DFT results

At the r2SCAN+rVV10 level, Hf2 Se6 V1 [P3̄1m, trigonal] shows an electron spin polarization in an energy window around E_F of 67.55 % and a highest spin moment of any atom of 1.508 μB.

At the DFT-r2SCAN level, a gallium-on-lead substitution (Ga_Pb) in Cd1 Pb2 S2 Se1 [I4/mmm, tetragonal] (sublattice concentration 1/10) shows an energy of substitution of 0.90 eV.

According to r2SCAN+SOC, a (112̄0)-oriented surface of C1 Hf1 Te1 Zr1 [P3̄m1, trigonal] (slab thickness = 8.7 Å) has a WF of 3.98 eV.

At the PBE0 level, Br3 In1 Mg1 [Pnma, orthorhombic] shows a theoretical largest eigenvalue gap in the neighborhood of the Fermi level of 3.419 eV and a theoretical electronic gap between occupied and empty levels of 3.419 eV.

At the AM05 level, a bromine-on-tellurium substitution (Br_Te) in Ag2 Cd1 S3 Si1 Te1 [Cm, monoclinic] (sublattice concentration 1/4) (remark: doubtful) shows a total spin moment per cell of 0.166 μB and a highest spin moment of any atom of 0.032 μB.

According to rVV10, a tin-on-indium substitution (Sn_In) in Al2 In1 N1 P2 [Imm2, orthorhombic] (sublattice concentration 1/5) (remark: doubtful) has a total spin moment per cell of 0.412 μB and a highest spin moment of any atom of 0.067 μB.

According to DFT-r2SCAN, an aluminum-on-nickel substitution (Al_Ni) (next to 4 Co, 4 Ir and 4 Ni) in Co3 Ir1 Mo1 Ni3 [P4̄m2, tetragonal] (sublattice concentration 1/12) (remark: doubtful: it includes the strain energy of another functional's geometry) has an energy of substitution of -1.55 eV.

According to BLYP, delta′-Ti₂N has a density of states within about 0.4 eV of the Fermi energy of 0.510 states/eV per atom.

According to DFT-HSE06, a sulfur-on-oxygen substitution (S_O) (next to 2 Ge and 1 Hf) in Ge2 Hf1 O8 Sn1 [Cmmm, orthorhombic] (sublattice concentration 1/32) has a lattice constant a of 6.454 Å, a cell parameter along the b axis of 6.721 Å, a cell parameter along the c axis of 6.123 Å, a mean distance between the dopant and its 3 nearest neighbours of 2.281 Å and an atomic volume change ΔΩ/Ω_0 of 2.657 %.

According to DFT-PBEsol, a (112̄0)-oriented surface of Mo1 Ni2 Si3 [R3m, rhombohedral] (slab thickness = 5.6 Å) has a surface energy of 2.06 J m⁻².

According to DFT-HSE06, a neutral native zinc interstitial (Znᵢ) in B2 O5 Sr1 Zn1 [C2, monoclinic] (simulation box of 27 atoms) has a theoretical largest eigenvalue gap in the neighborhood of the Fermi level of 4.028 eV and a theoretical electronic gap between occupied and empty levels of 4.028 eV.

At the HISS level, a (100)-oriented slab of Co4 Fe1 Ge1 (film thickness ~15 Å, plane indexed on the ordered lattice, Pt replacing the outermost Co atoms) (remark: doubtful) shows a WF of 4.76 eV.

According to DFT-HSE06, an indium-on-silicon substitution (In_Si) in Mg2 N4 Si1 Sn1 [I4̄2m, tetragonal] (sublattice concentration 1/5) has a theoretical largest eigenvalue gap in the neighborhood of the Fermi level of 2.527 eV and a theoretical electronic gap between occupied and empty levels of 0.000 eV.

At the DFT-HSE06 level, Al1 In2 Zr1 [I4/mmm, tetragonal] shows a density of states within about 0.2 eV of the Fermi energy of 0.276 states/eV per atom and a mean Fermi speed of 7.858 10⁵ m/s.

According to DFT-PBEsol, La2 O6 Sc1 Y1 [R3, rhombohedral] has a m_h* (harmonic average over directions) of 1.507 m_0, a shear modulus (VRH average) of 47.48 GPa, a modulus of elasticity (Hill average) of 127.0 GPa, a highest Γ-point phonon frequency of the simulation cell of 569.4 cm^-1, a formation energy referenced to the R3̄ phases of LaYO₃ and LaScO₃ of 5.893 meV per atom and a Poisson's ratio (Hill) of 0.338.

According to AM05, In1 Mg2 Y3 [P4/mmm, tetragonal] (remark: doubtful: it includes the strain energy of another functional's geometry) has an enthalpy of formation of -0.26 eV atom⁻¹.

According to DFT-HSE06, a (112̄0)-oriented surface of In1 La1 Pd1 Pt1 [R3m, rhombohedral] (slab thickness = 4.6 Å) (remark: doubtful: it includes the strain energy of another functional's geometry) has a surface energy of 1.05 J m⁻².

According to DFT-PBEsol, a hafnium-on-bismuth substitution (Hf_Bi) in monoclinic Ba₂BiSbO₆ (sublattice concentration 1/4) has an energy of substitution of -5.46 eV.

At the MGGAC level, a tantalum-on-palladium substitution (Ta_Pd) in L12 FePd₃ (sublattice concentration 1/24) (remark: doubtful) shows a total spin moment per cell of 31.98 μB.

At the r2SCAN+SOC level, a lanthanum-on-barium substitution (La_Ba) (site 1 of 2) in Al1 Ba1 Ge1 [P6₃/mmc, hexagonal] (sublattice concentration 1/16) (remark: doubtful: it includes the strain energy of another functional's geometry) shows an energy of substitution of -0.30 eV.

At the DFT-r2SCAN level, a neutral native sulfur interstitial (Sᵢ) in Hg1 S2 Se1 Zn2 [R3m, rhombohedral] (24-atom host supercell, chemical potentials taken from the elemental phases) shows a defect formation energy of 3.24 eV.

According to MACE-MPA-0 (machine-learned potential), Ca1 Ga2 Pt1 Rh1 [P4/nmm, tetragonal] (remark: without LO-TO splitting) has an ω_max(Γ) of 206 cm^-1.

At the DFT-r2SCAN level, a (100)-oriented surface of Au3 Sn2 [Fdd2, orthorhombic] (slab thickness = 8.6 Å) shows a mean nearest-neighbor separation of 2.730 Å, a vertical distance between the film's topmost and bottommost nuclei of 6.966 Å and a minimum nearest-neighbour distance of 2.675 Å.

At the DFT-r2SCAN level, a (100)-oriented slab of Mn1 Pd8 V2 (film thickness ~13 Å, plane indexed on the ordered lattice, Ag replacing the outermost Pd atoms) shows a density of states within about 0.2 eV of the Fermi energy of 0.649 states/eV per atom, an electron spin polarization in an energy window around E_F of 38.60 % and a highest spin moment of any atom of 4.316 μB.

At the DFT-PBEsol level, a bismuth-on-tellurium substitution (Bi_Te) (site 2 of 3) in Hg1 Se3 Te3 Zn5 [Cm, monoclinic] (sublattice concentration 1/9) (remark: doubtful) shows an energy of substitution of 1.87 eV.

According to DFT-PBEsol, Cs2HfBr2Cl3I [Fmm2] has an average electronic part of the relative permittivity of 3.348 and a directionally averaged long-wavelength refractive index of 1.830.

At the DFT-HSE06 level, a neutral aluminum vacancy (V_Al) (site 1 of 4) in Al8 Ca1 Sr3 [P3m1, trigonal] (36-atom host supercell, chemical potentials taken from the elemental phases) (remark: doubtful: it includes the strain energy of another functional's geometry) shows a defect formation energy of 1.35 eV.

According to r2SCAN+rVV10, a (110)-oriented surface of Al2 Ni3 Zn1 [P4/mmm, tetragonal] (slab thickness = 8.1 Å) has a density of states within about 0.2 eV of the Fermi energy of 0.462 states/eV per atom.

At the HISS level, a (001)-oriented surface of Au2 N1 Sr4 [I4/mmm, tetragonal] (slab thickness = 15.7 Å) (remark: doubtful: it includes the strain energy of another functional's geometry) shows a surface energy of 0.36 J m⁻².

According to r2SCAN+D3(BJ)-ATM, an iodine-on-sulfur substitution (I_S) (site 2 of 3) in As2 S5 [C2/c, monoclinic] (sublattice concentration 1/20) (remark: doubtful: it includes the strain energy of another functional's geometry) has an energy of substitution of 0.31 eV.

At the PET-MAD-S 1.6 (machine-learned potential) level, a (100)-oriented surface of As3 B5 Sb2 [C2, monoclinic] (slab thickness = 7.8 Å) shows a surface energy of 1.66 J m⁻².

According to rVV10, Mo1 Se6 Ta1 W1 [Cm, monoclinic] has a density of states within about 0.2 eV of the Fermi energy of 0.418 states/eV per atom.